Calculations on a N atom occupying a S lattice site in wurtzite-stannite ZnCu<sub>2</sub>GeS<sub>4</sub> (site 2a at 0 0.68 0.36) with r2SCAN with HSE06 band edges (remark: further charges may be stable) yield a transition level above valence band (0/-1) of 0.54 eV and a transition level below conduction band (0/-1) of 1.23 eV.

Calculations on a (100)-oriented triclinic Cs<sub>2</sub>PSe<sub>5</sub> surface (P-1) (terminated by Se over Cs, from the bulk band edges) with r2SCAN+rVV10 yield an electron affinity of 3.21 eV.

With HSE06, we obtain for migration of the H interstitial in cubic ZnTe (F-43m) (zinc-blende, q=-1) a migration barrier (in all three dimensions) of 1.00 eV.

Calculations on a (100)-oriented cubic BiNiLa surface (F-43m) (terminated by half a layer of Ni over LaBi) with r²SCAN yield a filled surface states above valence top of 0.18 eV, an empty surface states below conduction bottom of 0.18 eV and a tensile surface stress averaged over directions of -0.5 N/m.